Calculated properties

bare W(110), ordered monolayer of the carboxylic acid C12H24O3 (R-COOH → RCOO* + ½ H2, R = 11-hydroxyundecyl), 4.04 molecules per nm², 2 per cell
functional: optB88-vdW on rev-vdW-DF2 geometries
remark: this kind of calculation missed its lab check; such changes were mostly too negative; noisy by about 0.05 eV; a carboxylate has bent over, and binds through its carbon too
ΔΦ: -1.96 eV